Simulation summary

[DFT-PBE] ordered Si0.5Sn0.5 in P6_3/mmc, No. 194: volume = 23.3 Å³ per atom
[MACE-MPA-0 (machine-learned potential)] SnSi4C in P3m1, No. 156, biaxially strained by -0.8% in the (0001) plane (remark: doubtful: it relaxed to a cell whose proportions differ from the given one's by over 8%): energy difference ΔE with respect to the unstrained lattice = 0.219 meV/atom, mean biaxial stress (tension positive) = -0.215 GPa
[DFT-PBEsol] ordered Hf0.25Zr0.75O2 in Pmm2, No. 25, +2% axial strain along [010] at fixed cross-section: energy difference ΔE with respect to the unstrained lattice = 4.572 meV/atom, σ_uniaxial (tensile > 0) = 7.080 GPa
[PET-OMat-S (machine-learned potential)] ordered Zr0.4Ti0.6N in R-3m, No. 166, +2% uniaxial strain parallel to [1-100]: energy difference ΔE with respect to the unstrained lattice = 4.166 meV/atom, σ_uniaxial (tensile > 0) = 6.280 GPa
[DFT-PBEsol] LaGdB12 in Fm-3m, No. 225, +2% axial strain along [110] at fixed cross-section: average DOS within approximately ±0.4 eV of the Fermi level = 0.387 states/eV per atom, spin polarisation of the electronic states near the Fermi level = -69.89 %, largest local magnetic moment (spin contribution) = 6.616 μ_B, energy difference ΔE with respect to the unstrained lattice = 3.800 meV/atom, σ_uniaxial (tensile > 0) = 6.194 GPa
[DFT-PBE] CuGe3Se3Te in P4/mmm, No. 123 (remark: doubtful: it includes the strain energy of another functional's geometry): ΔE_f = -0.08 eV/atom
[LDA+U] CaCdC2O6 in R-3, No. 148: volume = 11.3 Å³ per atom
[DFT-PBE] Al2CS in R3m, No. 160, +1% uniaxial strain parallel to [11-20]: volume = 16.0 Å³ per atom